NaBiO2 (space group C2/c) by PBE+D4 -> hole mass (harmonic mean over directions) 0.453 m_e
Ga₄ZnCdO₈ (space group F4̄3m), +1.2% uniaxial strain along [110] by DFT (PBE) (remark: doubtful) -> hole mass (harmonic mean over directions) 1.944 m_e
AlGa₃O₆ (space group Cm), +1.5% uniaxial strain along [001] by DFT (PBEsol) -> hole mass (harmonic mean over directions) 3.849 m_e, energy relative to the unstrained cell 1.596 meV/atom, uniaxial stress, positive in tension 3.406 GPa
KSrHfBiO6 (space group P42/mmc) by DFT (PBEsol) (remark: doubtful) -> hole mass (harmonic mean over directions) 1.349 m_e
CsP₂BiSe₆ (space group P2₁) by PBE+D3(BJ) (remark: doubtful) -> hole mass (harmonic mean over directions) 2.826 m_e
CdI2-type HfS₂, +3% biaxial strain in the (0001) plane, other dimensions held by DFT-LDA -> hole mass (harmonic mean over directions) 0.707 m_e, energy relative to the unstrained cell 18.86 meV/atom, mean in-plane stress, positive in tension 4.781 GPa
MoWO₆ (space group Cmm2), +3% uniaxial strain along [001], other dimensions held by DFT (PBE) (remark: doubtful) -> hole mass (harmonic mean over directions) 1.690 m_e
AlInPAs (space group Pmm2), +3% shear strain between [100] and [001] by rSCAN -> hole mass (harmonic mean over directions) 0.233 m_e, energy relative to the unstrained cell 3.470 meV/atom, shear stress 1.538 GPa
Zn₄S₂SeTe (space group Pmm2), -3% biaxial strain in the (010) plane, other dimensions held by TPSS (remark: doubtful) -> hole mass (harmonic mean over directions) 0.313 m_e
ZnCdGeSiO6 (space group R3), +2% uniaxial strain along [0001] by r2SCAN meta-GGA (remark: doubtful) -> hole mass (harmonic mean over directions) 2.359 m_e
cubic BaF2 (space group Fm-3m) by revPBE (remark: doubtful) -> hole mass (harmonic mean over directions) 4.369 m_e
MoWS₄ (space group R3m), +2.25% biaxial strain in the (0001) plane by r2SCAN meta-GGA -> hole mass (harmonic mean over directions) 0.549 m_e
ZrGeO4 (space group P-4m2) by DFT-LDA (remark: doubtful) -> hole mass (harmonic mean over directions) 1.599 m_e
AlNaCs₂Cl₆ (space group Fm3̄m), -2% biaxial strain in the (001) plane by GLLB-SC (remark: doubtful) -> hole mass (harmonic mean over directions) 1.800 m_e
CdZnP₂S₆, freestanding sheet by GLLB-SC -> hole mass (harmonic mean over directions) 0.769 m_e
Pb2HfZrO6 (space group Fm-3m), on the lattice of Pb2HfTiO6 by SCAN -> hole mass (harmonic mean over directions) 0.435 m_e
Zn2SnSiN4 (space group Pc) by DFT (PBE) -> hole mass (harmonic mean over directions) 0.525 m_e
Ga₆In₂Te₃Se₅ (space group P3m1), at 0.5 GPa by vdW-DF-cx (remark: doubtful: the gap is so narrow that the bands may be inverted) -> hole mass (harmonic mean over directions) 0.096 m_e
SnSi₃O₈ (space group Pmmm), +1% biaxial strain in the (001) plane by DFT (PBEsol) -> hole mass (harmonic mean over directions) 1.376 m_e, energy relative to the unstrained cell 3.868 meV/atom, mean in-plane stress, positive in tension 7.303 GPa
CdMg₂Cl₆ (space group C2/m) by GLLB-SC (remark: doubtful) -> hole mass (harmonic mean over directions) 2.311 m_e
HfTiPb₂O₆ (space group Pmm2), -3% biaxial strain in the (001) plane, other dimensions held by DFT-LDA (remark: doubtful) -> hole mass (harmonic mean over directions) 0.419 m_e
AlB₃N₄ (space group Imm2), at 1 GPa by PBE+D3(BJ) (remark: doubtful) -> hole mass (harmonic mean over directions) 1.124 m_e
AlScYLaO₆ (space group R3), +1.6% biaxial strain in the (10-10) plane by DFT (PBE) (remark: doubtful) -> hole mass (harmonic mean over directions) 1.792 m_e
Zr₃HfS₈ (space group I4̄2m), at 0.5 GPa by revPBE -> hole mass (harmonic mean over directions) 0.469 m_e